Calculated properties

When Zn2TeS (No. 115) is calculated with DFT-PBEsol, the ΔH_mix relative to ZnTe (F-43m) and ZnS (F-43m) is 63.17 meV/atom.